Calculated properties

TASK run on interstitial H near the Si(001)/Si2N2O interface, bonded to 1 Si (charge +1) or 1 Si (charge -1), 1.0 Å into Si from interface 1 (remark: one site in one model; a metastable level in HSE06; its depth differs with its charge; the same calculation in HSE06 missed its lab check) finished: transition level above valence band of Si (0/-1) = 0.61 eV